Simulation summary

Compound & System & Functional & Remark & Result \\
\hline
monoclinic HfO$_{2}$ & P$_\text{O}$, O site surrounded by 3 Hf atoms averaging 2.08 Å away, m$_{tot}$(q = 0) = 1 μB, m$_{tot}$(q = -1) = 0 μB & DD-r2SCAN & one charge is never the lowest (negative U); such values missed their lab check & Franck–Condon shift d$_{FC}$ in charge state 0, from the geometry of charge state -1 0.95 eV; Huang–Rhys factor for lattice relaxation after the charge-state change -1 → 0, evaluated in charge state 0 23; 1D effective phonon energy ħΩ, charge 0, 0/-1 CCD 34 meV; Franck–Condon shift d$_{FC}$ in charge state -1, from the geometry of charge state 0 0.99 eV; Huang–Rhys factor for lattice relaxation after the charge-state change 0 → -1, evaluated in charge state -1 23; 1D effective phonon energy ħΩ, charge -1, 0/-1 CCD 36 meV \\
beta-Si$_{3}$N$_{4}$ & Rh$_\text{Si}$, total magnetization (μB): 1 for q = -2, 0 for q = -3, metastable minimum for q = -2 & DD-r2SCAN & one charge is never the lowest (negative U); the spin is unsure; a lower electronic state was found; such values missed their lab check & Franck–Condon shift d$_{FC}$ in charge state -2, from the geometry of charge state -3 1.92 eV; Franck–Condon shift d$_{FC}$ in charge state -3, from the geometry of charge state -2 1.25 eV \\